When Ga3NiCo2 (space group P4/mmm, no. 123) is calculated with r2SCAN+rVV10, the volume is 11.6 Å³ per atom.